Computed values

triclinic C18H18Cl2F4N2Pd (space group P-1, #2) by r2SCAN+rVV10 => 2p orbital population per N atom (occupied states) 3.6, occupied N 2p band center relative to the valence band maximum -5.30 eV, 1s orbital population per H atom (occupied states) 0.6, occupied H 1s band center relative to the valence band maximum -5.49 eV, 4d orbital population per Pd atom (occupied states) 8.7, occupied Pd 4d band center relative to the valence band maximum -1.51 eV
tetragonal neodymium iridium phosphide (NdIrP) (space group I4_1md, #109) by DFT (r2SCAN) => 5d orbital population per Nd atom (occupied states) 2.1, band center ε_5d − EF of occupied Nd states -2.95 eV, 5d orbital population per Ir atom (occupied states) 8.1, band center ε_5d − EF of occupied Ir states -2.87 eV, 3p orbital population per P atom (occupied states) 3.6, band center ε_3p − EF of occupied P states -4.20 eV
cubic intermetallic ScMgPtAu (space group F-43m, #216) by DFT (r2SCAN) => 3d orbital population per Sc atom (occupied states) 1.9, band center ε_3d − EF of occupied Sc states -2.76 eV, 5d orbital population per Pt atom (occupied states) 9.2, band center ε_5d − EF of occupied Pt states -3.32 eV, 5d orbital population per Au atom (occupied states) 9.7, band center ε_5d − EF of occupied Au states -5.29 eV
tetragonal intermetallic TiTaMoRu (space group P4mm, #99) by DFT (r2SCAN) => 4d orbital population per Ru atom (occupied states) 7.3, band center ε_4d − EF of occupied Ru states -2.84 eV
tetragonal Li2Mg2PdAuGa2 (space group P-4m2, #115) by DFT (r2SCAN) => 4p orbital population per Ga atom (occupied states) 3.1, band center ε_4p − EF of occupied Ga states -2.72 eV
Ti2RhSn (space group P4/mmm) by DFT (r2SCAN) => 3d orbital population per Ti atom (occupied states) 2.9, band center ε_3d − EF of occupied Ti states -1.79 eV, 4d orbital population per Rh atom (occupied states) 8.4, band center ε_4d − EF of occupied Rh states -2.71 eV, 5s orbital population per Sn atom (occupied states) 1.3, band center ε_5s − EF of occupied Sn states -8.49 eV
monoclinic thallium silver cadmium chloride (TlAg2CdCl8) (space group P2/m, #10) by r2SCAN+rVV10 => 6s orbital population per Tl atom (occupied states) 1.1, occupied Tl 6s band center relative to the valence band maximum -6.70 eV, 6p orbital population per Tl atom (occupied states) 1.3, 4d orbital population per Ag atom (occupied states) 9.7, occupied Ag 4d band center relative to the valence band maximum -2.58 eV, 4d orbital population per Cd atom (occupied states) 10
KPtGe2 (space group Cmcm) by DFT (r2SCAN) => 4p orbital population per Ge atom (occupied states) 2.7, band center ε_4p − EF of occupied Ge states -3.05 eV
orthorhombic intermetallic Mg5Cu6Al (space group Immm, #71) by DFT (r2SCAN) => 3d orbital population per Cu atom (occupied states) 9.8, band center ε_3d − EF of occupied Cu states -3.39 eV, 3p orbital population per Al atom (occupied states) 3.3, band center ε_3p − EF of occupied Al states -3.57 eV
orthorhombic intermetallic Y2Pt2Ga (space group Immm, #71) by DFT (r2SCAN) => 4d orbital population per Y atom (occupied states) 2.0, band center ε_4d − EF of occupied Y states -2.80 eV, 5d orbital population per Pt atom (occupied states) 8.9, band center ε_5d − EF of occupied Pt states -3.85 eV, 4s orbital population per Ga atom (occupied states) 1.2, band center ε_4s − EF of occupied Ga states -6.99 eV
tetragonal Ag2BeGeO4 (space group I-4, #82) by DFT (r2SCAN) => 4d orbital population per Ag atom (occupied states) 9.9, occupied Ag 4d band center relative to the valence band maximum -1.80 eV, 4s orbital population per Ge atom (occupied states) 0.6, occupied Ge 4s band center relative to the valence band maximum -8.10 eV, 4p orbital population per Ge atom (occupied states) 1.1, occupied Ge 4p band center relative to the valence band maximum -5.11 eV
orthorhombic strontium manganese fluoride (SrMnF4) (space group Cmc2_1, #36) by r2SCAN+U => 3d orbital population per Mn atom (occupied states) 5.2, occupied Mn 3d band center relative to the valence band maximum -1.65 eV, 2p orbital population per F atom (occupied states) 5.8, occupied F 2p band center relative to the valence band maximum -4.15 eV
monoclinic Sm3Ti3O8Se2 (space group P2_1/m, #11) by r2SCAN+U => 4p orbital population per Se atom (occupied states) 4.7, occupied Se 4p band center relative to the valence band maximum -2.09 eV
Ag3Au3Al2 (space group P-62m) by DFT (r2SCAN) => 4d orbital population per Ag atom (occupied states) 9.9, band center ε_4d − EF of occupied Ag states -4.83 eV, 5d orbital population per Au atom (occupied states) 9.7, band center ε_5d − EF of occupied Au states -5.43 eV, 3p orbital population per Al atom (occupied states) 2.6, band center ε_3p − EF of occupied Al states -4.30 eV
rhombohedral lead actinium bromide (PbAc2Br2) (space group R-3m, #166) by r2SCAN+rVV10 => 6s orbital population per Pb atom (occupied states) 1.4, occupied Pb 6s band center relative to the valence band maximum -7.77 eV, 6p orbital population per Pb atom (occupied states) 3.1, occupied Pb 6p band center relative to the valence band maximum -0.85 eV, 6d orbital population per Ac atom (occupied states) 1.7, 5f orbital population per Ac atom (occupied states) 0.3
tetragonal strontium scandium bismuth arsenide (Sr2Sc2Bi2As) (space group I4/mmm, #139) by r2SCAN+rVV10 => 3d orbital population per Sc atom (occupied states) 1.8, band center ε_3d − EF of occupied Sc states -2.71 eV, 6s orbital population per Bi atom (occupied states) 1.8, band center ε_6s − EF of occupied Bi states -11.31 eV, 6p orbital population per Bi atom (occupied states) 4.5, band center ε_6p − EF of occupied Bi states -2.80 eV
monoclinic Hf2SbSe6 (space group C2/m, #12) by r2SCAN+rVV10 => 5d orbital population per Hf atom (occupied states) 2.6, 5s orbital population per Sb atom (occupied states) 1.7, band center ε_5s − EF of occupied Sb states -9.15 eV, 5p orbital population per Sb atom (occupied states) 2.5, 4p orbital population per Se atom (occupied states) 4.5, band center ε_4p − EF of occupied Se states -2.59 eV
monoclinic copper mercury iodide (CuHgI3) (space group C2/m, #12) by r2SCAN+rVV10 => 3d orbital population per Cu atom (occupied states) 9.9, occupied Cu 3d band center relative to the valence band maximum -1.43 eV, 5d orbital population per Hg atom (occupied states) 10, occupied Hg 5d band center relative to the valence band maximum -7.19 eV, 5p orbital population per I atom (occupied states) 5.4, occupied I 5p band center relative to the valence band maximum -2.78 eV
orthorhombic Cs2Au2GeS4 (space group Fddd, #70) by r2SCAN+rVV10 => 4p orbital population per Ge atom (occupied states) 2.2, 3p orbital population per S atom (occupied states) 4.8, occupied S 3p band center relative to the valence band maximum -2.15 eV
tetragonal intermetallic TiVZn4 (space group P4/mmm, #123) by DFT (r2SCAN) => 3d orbital population per Ti atom (occupied states) 3.3, band center ε_3d − EF of occupied Ti states -1.66 eV, 3d orbital population per V atom (occupied states) 4.2, band center ε_3d − EF of occupied V states -1.56 eV, 3d orbital population per Zn atom (occupied states) 10, band center ε_3d − EF of occupied Zn states -7.66 eV
monoclinic intermetallic BaLa8Ir5 (space group C2/m, #12) by DFT (r2SCAN) => 5d orbital population per Ir atom (occupied states) 8.0, band center ε_5d − EF of occupied Ir states -2.60 eV
monoclinic K2CeSi6O15 (space group C2/c, #15) by DFT (r2SCAN) => 3p orbital population per K atom (occupied states) 6.0, occupied K 3p band center relative to the valence band maximum -10.86 eV, 5d orbital population per Ce atom (occupied states) 1.4, occupied Ce 5d band center relative to the valence band maximum -2.46 eV, 4f orbital population per Ce atom (occupied states) 0.8, occupied Ce 4f band center relative to the valence band maximum -0.93 eV
trigonal aluminum protactinium titanium oxide (AlPaTiO6) (space group P-31c, #163) by DFT (r2SCAN) => 3d orbital population per Ti atom (occupied states) 1.9, occupied Ti 3d band center relative to the valence band maximum -3.14 eV, 2p orbital population per O atom (occupied states) 4.8, occupied O 2p band center relative to the valence band maximum -2.22 eV
rhombohedral Ni(SO4)2 (space group R3, #146) by r2SCAN+U => 3d orbital population per Ni atom (occupied states) 8.1, occupied Ni 3d band center relative to the valence band maximum -2.48 eV, 3p orbital population per S atom (occupied states) 1.2, occupied S 3p band center relative to the valence band maximum -6.11 eV, 2p orbital population per O atom (occupied states) 4.8, occupied O 2p band center relative to the valence band maximum -3.15 eV